Formula, Space group, System, Method, Remark, Top optical phonon [cm-1]
Ti2S3, C2/m, -, r2SCAN, without LO-TO splitting, 396
CaBi2ZrO6, "R3, #146", 6 GPa, r2SCAN, without LO-TO splitting, 672